Simulation summary

According to r2SCAN, orthorhombic Ca3VO6 (Cmc21, No. 36) has a calculated band gap of 1.40 eV.
As measured, ZnSnP2 (I-42d) has a band gap of 1.45 eV (chalcopyrite). According to HSE06+D3, chalcopyrite-type ZnSnP2 has a calculated band gap of 1.91 eV.
At the HSE06 level, tetragonal Mn2TiO4 (P4322, No. 95) shows a calculated band gap of 2.61 eV.
At the DD-RSH-CAM with spin-orbit coupling level, Zn2GeS4 (I-42m) shows a calculated band gap of 4.26 eV.
At the DD-r²SCANH with spin-orbit coupling level, monoclinic Mg2ZnTe3 (Cc, No. 9) shows a calculated band gap of 3.26 eV.
According to r²SCAN+rVV10, monoclinic TeBrO3F5 (P21/c, No. 14) has a calculated band gap of 3.09 eV.
Experiment gives CuGaS2 (I-42d) a band gap of 2.46 eV (single crystal, 110 K, direct, A transition, E parallel c, stoichiometric yellow crystal, reflection). At the r2SCAN level, chalcopyrite CuGaS2 (I-42d, No. 122) shows a calculated band gap of 1.25 eV.
When BaCu2S2 (phase not stated) is measured, the band gap is 2.3 eV. According to HSE06, tetragonal BaCu2S2 (I41/amd, No. 141) has a calculated band gap of 2.71 eV.